Computed values

1. BaCdSn2F8 [P2/m]: r2SCAN+rVV10 number of electrons in occupied 5p states per Ba atom 5.9, occupied Ba 5p band centre relative to the VBM -11.20 eV, number of electrons in occupied 4d states per Cd atom 9.9, occupied Cd 4d band centre relative to the VBM -7.21 eV, number of electrons in occupied 5s states per Sn atom 1.7, occupied Sn 5s band centre relative to the VBM -3.57 eV
2. Si$_{5}$Sr$_{3}$ [Fdd2, no. 43]: r2SCAN number of electrons in occupied 3p states per Si atom 3.3, mean energy of the filled silicon 3p states measured from the Fermi level -2.62 eV
3. C$_{6}$H$_{11}$NO$_{3}$ [P2$_{1}$, no. 4]: r2SCAN+rVV10 number of electrons in occupied 2p states per C atom 2.7, occupied C 2p band centre relative to the VBM -4.88 eV, number of electrons in occupied 1s states per H atom 0.7, occupied H 1s band centre relative to the VBM -5.29 eV, number of electrons in occupied 2p states per O atom 4.8, occupied O 2p band centre relative to the VBM -2.49 eV
4. MoRuV$_{6}$ [Amm2, no. 38]: r2SCAN number of electrons in occupied 3d states per V atom 3.9, mean energy of the filled vanadium 3d states measured from the Fermi level -1.52 eV, number of electrons in occupied 4d states per Mo atom 5.4, mean energy of the filled molybdenum 4d states measured from the Fermi level -2.47 eV, number of electrons in occupied 4d states per Ru atom 7.3, mean energy of the filled ruthenium 4d states measured from the Fermi level -3.24 eV
5. CeO$_{12}$Sr$_{3}$Ti$_{4}$ [Pm, no. 6]: r2SCAN+U number of electrons in occupied 2p states per O atom 5.0, mean energy of the filled oxygen 2p states measured from the Fermi level -5.31 eV
6. NaTlGeCl4 [P21/m]: r2SCAN+rVV10 number of electrons in occupied 6s states per Tl atom 1.9, occupied Tl 6s band centre relative to the VBM -3.31 eV, number of electrons in occupied 6p states per Tl atom 0.8, number of electrons in occupied 4s states per Ge atom 1.8, occupied Ge 4s band centre relative to the VBM -5.26 eV, number of electrons in occupied 4p states per Ge atom 1.7
7. BaRhSn [C2/m, no. 12]: r2SCAN number of electrons in occupied 5p states per Sn atom 3.1, mean energy of the filled tin 5p states measured from the Fermi level -2.07 eV
8. AlAu$_{8}$Mg$_{2}$ [Immm, no. 71]: r2SCAN number of electrons in occupied 5d states per Au atom 9.8, mean energy of the filled gold 5d states measured from the Fermi level -4.76 eV, number of electrons in occupied 3p states per Al atom 2.7, mean energy of the filled aluminum 3p states measured from the Fermi level -4.28 eV
9. AlNiS$_{7}$Y$_{3}$ [P6$_{3}$, no. 173]: r2SCAN number of electrons in occupied 4d states per Y atom 1.7, number of electrons in occupied 3d states per Ni atom 8.5, occupied Ni 3d band centre relative to the VBM -2.22 eV, number of electrons in occupied 3p states per Al atom 1.6, number of electrons in occupied 3p states per S atom 4.8, occupied S 3p band centre relative to the VBM -2.50 eV
10. Ba$_{2}$NiO$_{8}$P$_{2}$ [P2$_{1}$/c, no. 14]: r2SCAN+U number of electrons in occupied 2p states per O atom 5.2, occupied O 2p band centre relative to the VBM -2.59 eV
11. BiGaSr$_{2}$Te$_{5}$ [Cmc2$_{1}$, no. 36]: r2SCAN+rVV10 number of electrons in occupied 6s states per Bi atom 2.0, occupied Bi 6s band centre relative to the VBM -10.46 eV, number of electrons in occupied 6p states per Bi atom 2.5, number of electrons in occupied 4s states per Ga atom 1.2, occupied Ga 4s band centre relative to the VBM -6.69 eV, number of electrons in occupied 4p states per Ga atom 1.9
12. C$_{8}$H$_{12}$Br$_{2}$O$_{4}$ [P2$_{1}$/c, no. 14]: r2SCAN+rVV10 number of electrons in occupied 4p states per Br atom 5.1, occupied Br 4p band centre relative to the VBM -1.08 eV
13. Cs2AgSbCl6 double perovskite [Fm-3m]: r2SCAN+rVV10 number of electrons in occupied 5p states per Cs atom 6.0, occupied Cs 5p band centre relative to the VBM -8.06 eV, number of electrons in occupied 4d states per Ag atom 9.9, occupied Ag 4d band centre relative to the VBM -2.94 eV, number of electrons in occupied 5s states per Sb atom 1.9, occupied Sb 5s band centre relative to the VBM -8.08 eV
14. Sr2Pd4ZnGe3 [P-4m2]: r2SCAN number of electrons in occupied 4p states per Ge atom 3.2, mean energy of the filled germanium 4p states measured from the Fermi level -2.94 eV
15. Ba7Ag(BO3)6 [P-1]: r2SCAN number of electrons in occupied 4d states per Ag atom 9.2, occupied Ag 4d band centre relative to the VBM -4.08 eV, number of electrons in occupied 5p states per Ba atom 5.9, occupied Ba 5p band centre relative to the VBM -10.61 eV, number of electrons in occupied 2p states per B atom 1.1, occupied B 2p band centre relative to the VBM -4.00 eV
16. Cr$_{6}$MgP$_{4}$ [P$\bar{6}$m2, no. 187]: r2SCAN number of electrons in occupied 3d states per Cr atom 5.1, mean energy of the filled chromium 3d states measured from the Fermi level -2.32 eV, number of electrons in occupied 3p states per P atom 4.0, mean energy of the filled phosphorus 3p states measured from the Fermi level -4.41 eV
17. La$_{3}$O$_{6}$Rh [R$\bar{3}$, no. 148]: r2SCAN number of electrons in occupied 5d states per La atom 1.2, occupied La 5d band centre relative to the VBM -3.60 eV, number of electrons in occupied 4f states per La atom 0.2, occupied La 4f band centre relative to the VBM -2.62 eV, number of electrons in occupied 4d states per Rh atom 7.3, occupied Rh 4d band centre relative to the VBM -2.45 eV
18. CoIr$_{3}$La$_{2}$Si$_{4}$ [P$\bar{4}$m2, no. 115]: r2SCAN number of electrons in occupied 5d states per Ir atom 8.0, mean energy of the filled iridium 5d states measured from the Fermi level -3.67 eV, number of electrons in occupied 3p states per Si atom 2.8, mean energy of the filled silicon 3p states measured from the Fermi level -4.02 eV
19. Cs2SbH [Pnma]: r2SCAN+rVV10 number of electrons in occupied 1s states per H atom 1.1, occupied H 1s band centre relative to the VBM -5.21 eV
20. CaO$_{7}$P$_{2}$Pt [Imma, no. 74]: r2SCAN number of electrons in occupied 5d states per Pt atom 8.4, occupied Pt 5d band centre relative to the VBM -3.55 eV, number of electrons in occupied 3p states per P atom 1.0, occupied P 3p band centre relative to the VBM -8.40 eV, number of electrons in occupied 2p states per O atom 4.9, occupied O 2p band centre relative to the VBM -6.25 eV
21. C$_{3}$InNb$_{4}$ [P6$_{3}$/mmc, no. 194]: r2SCAN number of electrons in occupied 2p states per C atom 3.2, mean energy of the filled carbon 2p states measured from the Fermi level -4.70 eV
22. MnO$_{21}$P$_{6}$Ta$_{2}$ [P2$_{1}$/c, no. 14]: r2SCAN+U number of electrons in occupied 2p states per O atom 4.8, occupied O 2p band centre relative to the VBM -5.09 eV
23. Pd8Bi2Se [C2/m]: r2SCAN number of electrons in occupied 4p states per Se atom 4.2, mean energy of the filled selenium 4p states measured from the Fermi level -5.61 eV
24. Br$_{5}$Cs$_{2}$FRe [I4mm, no. 107]: r2SCAN+rVV10 number of electrons in occupied 2p states per F atom 5.6, occupied F 2p band centre relative to the VBM -4.44 eV
25. Ir$_{2}$TaV$_{5}$ [P$\bar{4}$m2, no. 115]: r2SCAN number of electrons in occupied 5d states per Ta atom 4.1, mean energy of the filled tantalum 5d states measured from the Fermi level -2.82 eV, number of electrons in occupied 3d states per V atom 3.9, mean energy of the filled vanadium 3d states measured from the Fermi level -1.93 eV, number of electrons in occupied 5d states per Ir atom 7.8, mean energy of the filled iridium 5d states measured from the Fermi level -3.99 eV
26. BiF$_{7}$Pb [P2$_{1}$, no. 4]: r2SCAN number of electrons in occupied 6s states per Pb atom 0.8, occupied Pb 6s band centre relative to the VBM -7.22 eV, number of electrons in occupied 6p states per Pb atom 0.6, occupied Pb 6p band centre relative to the VBM -4.00 eV, number of electrons in occupied 6s states per Bi atom 1.9, occupied Bi 6s band centre relative to the VBM -6.99 eV
27. CoNi$_{2}$Te$_{2}$ [Ibam, no. 72]: r2SCAN number of electrons in occupied 5p states per Te atom 4.2, mean energy of the filled tellurium 5p states measured from the Fermi level -4.87 eV
28. BiCl$_{3}$Hg [P$\bar{1}$, no. 2]: r2SCAN+rVV10 number of electrons in occupied 6s states per Bi atom 2.0, occupied Bi 6s band centre relative to the VBM -10.24 eV, number of electrons in occupied 6p states per Bi atom 2.1, number of electrons in occupied 5d states per Hg atom 9.9, occupied Hg 5d band centre relative to the VBM -6.06 eV, number of electrons in occupied 3p states per Cl atom 5.5
29. Ca$_{2}$Ga$_{3}$NiZn$_{4}$ [P$\bar{4}$m2, no. 115]: r2SCAN number of electrons in occupied 3d states per Ni atom 9.0, mean energy of the filled nickel 3d states measured from the Fermi level -1.42 eV, number of electrons in occupied 3d states per Zn atom 9.9, mean energy of the filled zinc 3d states measured from the Fermi level -7.52 eV, number of electrons in occupied 4s states per Ga atom 1.6, mean energy of the filled gallium 4s states measured from the Fermi level -6.56 eV
30. CInNiRh$_{2}$ [P4/mmm, no. 123]: r2SCAN number of electrons in occupied 5p states per In atom 2.1, mean energy of the filled indium 5p states measured from the Fermi level -4.14 eV, number of electrons in occupied 2p states per C atom 3.2, mean energy of the filled carbon 2p states measured from the Fermi level -6.04 eV
31. NbTa$_{2}$Ti [F$\bar{4}$3m, no. 216]: r2SCAN number of electrons in occupied 3d states per Ti atom 2.8, mean energy of the filled titanium 3d states measured from the Fermi level -1.29 eV, number of electrons in occupied 5d states per Ta atom 4.1, mean energy of the filled tantalum 5d states measured from the Fermi level -1.65 eV, number of electrons in occupied 4d states per Nb atom 4.4, mean energy of the filled niobium 4d states measured from the Fermi level -1.69 eV
32. C24H23NO5S [P1]: r2SCAN+rVV10 number of electrons in occupied 2p states per C atom 2.7, occupied C 2p band centre relative to the VBM -5.09 eV, number of electrons in occupied 1s states per H atom 0.7, occupied H 1s band centre relative to the VBM -5.87 eV, number of electrons in occupied 2p states per O atom 4.5, occupied O 2p band centre relative to the VBM -4.19 eV